First-principles data

Crystal	Symmetry	Theory	Electronic density of states near the Fermi level (within about 0.2 eV) [states/eV per atom]
WRu4	I4/m, No. 87	r2SCAN	0.969